[rev-vdW-DF2] the reaction Al(CH3)Cl2* → Al(CH3)Cl* + Cl* on Al-terminated RuAl(100) (remark: this method missed its lab check): forward activation barrier from the adsorbed reactant = 0.53 eV, TS energy vs. gas-phase reactant = -1.67 eV
[r²SCAN+rVV10//rev-vdW-DF2] CH3C(O)CC(CH)O(a) → CH2C(O)CC(CH)O(a) + H(a) on the Mo(110) facet (remark: the same calculation in rev-vdW-DF2 missed its lab check): forward activation barrier from the adsorbed reactant = 0.91 eV
[optB88-vdW//rev-vdW-DF2] elementary step *Al(N(CH3)2)2I → *Al(N(CH3)2)I + *N(CH3)2 over the Al-terminated Al3Ta (110) facet (remark: the same calculation in rev-vdW-DF2 missed its lab check): forward activation barrier from the adsorbed reactant = 0.97 eV, TS energy vs. gas-phase reactant = -2.26 eV
[r²SCAN+rVV10//rev-vdW-DF2] the reaction RhCl(CO)* → Rh(CO)* + Cl* on Rh(211) (remark: the same calculation in rev-vdW-DF2 missed its lab check; the slab's lower magnetic state isn't used): forward activation barrier from the adsorbed reactant = 0.26 eV